Computed values

Q: What does DFT-PBE give for AlHf4N3 (space group P6_3/mmc)?
A: The E_form is -1.44 eV atom⁻¹.